r²SCAN run on Mn₂Co₈Ir₁₀B [No. 194] finished: modulus of elasticity in shear = 114 GPa, tensile modulus = 298 GPa